First-principles data

compound	symmetry	case	theory	remark	result
Gd3Y5O12	#1	-	r²SCAN	the magnetic order is undecided	magnetic moment 0.35 Bohr magnetons per atom
Ni4C	Pmma	-	r²SCAN	-	heat of formation 0.21 eV atom⁻¹
CsAlTe2	#15	(0 1 0)-oriented surface	r²SCAN	-	surface formation energy 0.09 J/m^2
Mn7Ni2Ga7	#25	-	r²SCAN	-	calculated density 7.52 g/cm3; energy relative to the most stable decomposition products 43 meV per atom; E_coh 3.48 eV atom⁻¹; total DOS at the Fermi energy 0.38 per eV per atom
Tl2Ga2Se3S	#42	-	r²SCAN	-	calculated density 6.51 g/cm3; energy relative to the most stable decomposition products 22 meV per atom; E_coh 3.24 eV atom⁻¹
K4W3O10	#139	-	r²SCAN	-	calculated density 6.44 g/cm3; energy relative to the most stable decomposition products 19 meV per atom; E_coh 5.61 eV atom⁻¹; total DOS at the Fermi energy 0.16 per eV per atom
PbNi2Re2TeO14	#143	-	r²SCAN+U+rVV10	-	shear elastic modulus 31 GPa; modulus of elasticity in tension 78 GPa
Ti6Sn2C5	#164	-	r²SCAN	-	calculated density 5.86 g/cm3; E_coh 6.42 eV atom⁻¹; total DOS at the Fermi energy 0.175 per eV per atom